Computed values

crystal & symmetry & functional & remark & magnetic moment per atom [μB/atom] \\
\hline
Ga2ZnTeSe3 & P2/m & r2SCAN+rVV10 & - & 0.00 \\
Na2TlCl3 & P-3m1 & optB86b-vdW & - & 0.00 \\
alpha-LiFeO2-type InLiO2 & - & r²SCAN & - & 0.00 \\
InTe & Fm-3m & GGA-PBEsol & - & 0.00 \\
Mn2CrSbO6 & R3 & r²SCAN & the magnetic order is undecided & 0.00 \\
BiTi5 & P-62m & r2SCAN+rVV10 & - & 0.01 \\
Ga3Zn2Mg3 & Pmmm & r²SCAN & - & 0.00 \\
tetragonal LaOF & - & r²SCAN & - & 0.00 \\
stannite-type ZnCu2GeTe4 & - & r2SCAN+rVV10 & - & 0.00 \\
nitratine (NaNO3) & - & r2SCAN+rVV10 & - & 0.00 \\
Ga6Sr2O11 & Pnnm & r²SCAN & - & 0.00 \\
SnSrSiO5 & C2/c & r²SCAN & - & 0.00 \\
BaSHI & P6_3mc & r2SCAN+rVV10 & - & 0.00 \\
PuAl3 & Pm-3m & r²SCAN & - & 0.00 \\
InHgCuTe3 & C222_1 & r²SCAN & - & 0.00 \\
Y-123 (Cu3YBa2O7) & - & r²SCAN & - & 0.00 \\
Ta2MgN3 & P6_3/mcm & r²SCAN & - & 0.00 \\
Ti4C3O & R-3m & r²SCAN & - & 0.00 \\
ZrFeIr & Imma & r²SCAN & - & 0.00 \\
epsilon-FeO2H & - & r2SCAN+U & - & 0.00 \\
V3Ba2O9 & P2_1 & r²SCAN & - & 0.00 \\
Ga8Co3Y3 & Immm & r²SCAN & - & 0.00 \\
KSbO3-type Ir3La3O11 & - & r²SCAN & the magnetic order is undecided & 0.03 \\
NbCu3O4 & I-42m & r²SCAN & - & 0.00 \\